First-principles data

| crystal | symmetry | case | functional | remark | result |
|---|---|---|---|---|---|
| SnGe₂SiSe₈ | P2 | substitutional Al impurity at the Ge site (Al_Ge) (site 2 of 2), 1 out of 8 | DD-r²SCANH | - | net magnetic moment of the simulation cell (spin only) 1 μB; maximum local spin moment 0.055 μB |
| B₂PSb(112̄0) surface | R3m | film thickness 5.2 Å | DFT (LDA) | doubtful: it includes the strain energy of another functional's geometry | E_surf 1.51 J/m^2 |
| CrAl2 | I41/amd | (001) surface, 5.8 Å film | hybrid DFT (HSE06) | - | total magnetic moment per atom 1.29 μB/atom |
| MgZn₂Te₃(100) surface | I4̄m2 | film thickness 4.4 Å | HISS | - | calculated minimum direct band gap 3.526 eV |